DFT results

ThPt (space group Cmcm)
functional: r2SCAN
mean atomic volume: 24.7 Å³ per atom

MgZnO2 (space group No. 8), -1.5% strain applied along the [100] axis
functional: PET-OMAD-S (machine-learned potential)
mean atomic volume: 11.8 Å³ per atom

EuCd2Sb2 (space group P-3m1), at 6 GPa
functional: PBE
mean atomic volume: 26.9 Å³ per atom

YScB2O6 (space group No. 148), (0001)-plane biaxial strain: +2%
functional: PBE
mean atomic volume: 11.3 Å³ per atom